monoclinic Ga2O3, complex formed by H in an interstitial position and Al incorporated on the Ga sublattice (H_i–Al_Ga), charge +1, at a 6-fold site of Ga, Cs symmetry, local vibrational mode: the highest of 2, mainly a stretch of O-H | r2SCAN | anharmonic fundamental wavenumber (along this mode alone) 3429 cm-1 | anharmonic first-overtone wavenumber 6671 cm-1 | anharmonic fundamental wavenumber (with D in place of H) 2529 cm-1 | anharmonic H/D wavenumber ratio 1.356 | anharmonic change of the wavenumber (from the harmonic one) -5.0 %
HfZrO4 (space group Pc), La on Hf's site next to interstitial H, polar orthorhombic phase, Hf and Zr in alternate (001) planes, charge 0, C1 symmetry, local vibrational mode: the highest of 2, mainly a stretch of O-H | r2SCAN (remark: the neighbours' giving way would lower it by roughly 1%) | anharmonic fundamental wavenumber (along this mode alone) 3391 cm-1 | anharmonic first-overtone wavenumber 6586 cm-1 | anharmonic fundamental wavenumber (with D in place of H) 2503 cm-1 | anharmonic H/D wavenumber ratio 1.355 | anharmonic change of the wavenumber (from the harmonic one) -5.2 %
GaAs, complex formed by H in an interstitial position and N incorporated on the As sublattice (H_i–N_As), charge +1, C3v symmetry, local vibrational mode: the highest of 4, mainly a stretch of N-H | r2SCAN | anharmonic fundamental wavenumber (along this mode alone) 3155 cm-1 | anharmonic first-overtone wavenumber 6137 cm-1 | anharmonic fundamental wavenumber (with D in place of H) 2337 cm-1 | anharmonic H/D wavenumber ratio 1.350 | anharmonic change of the wavenumber (from the harmonic one) -4.9 %
Si, complex formed by H in an interstitial position and Au on a lattice site (H_i–Au_Si), charge -1, C1 but nearly Cs symmetry, local vibrational mode: the only one, mainly a stretch of Au-H | r2SCAN | anharmonic fundamental wavenumber (along this mode alone) 1823 cm-1 | anharmonic first-overtone wavenumber 3540 cm-1 | anharmonic fundamental wavenumber (with D in place of H) 1313 cm-1 | anharmonic H/D wavenumber ratio 1.388 | anharmonic change of the wavenumber (from the harmonic one) -5.2 %
monoclinic HfO2, complex formed by H in an interstitial position and S incorporated on the O sublattice (H_i–S_O), charge +3, at a 3-fold site of O, C1 symmetry, local vibrational mode: the highest of 2, mainly a stretch of O-H | r2SCAN (remark: the neighbours' giving way would lower it by roughly 2%) | anharmonic fundamental wavenumber (along this mode alone) 3316 cm-1 | anharmonic first-overtone wavenumber 6426 cm-1 | anharmonic fundamental wavenumber (with D in place of H) 2450 cm-1 | anharmonic H/D wavenumber ratio 1.353 | anharmonic change of the wavenumber (from the harmonic one) -5.6 %
GaN, complex formed by H in an interstitial position and Be incorporated on the Ga sublattice (H_i–Be_Ga), charge 0, C3v symmetry, local vibrational mode: the highest of 5, mainly a stretch of N-H | r2SCAN | anharmonic fundamental wavenumber (along this mode alone) 3426 cm-1 | anharmonic first-overtone wavenumber 6732 cm-1 | anharmonic fundamental wavenumber (with D in place of H) 2520 cm-1 | anharmonic H/D wavenumber ratio 1.360 | anharmonic change of the wavenumber (from the harmonic one) -3.6 %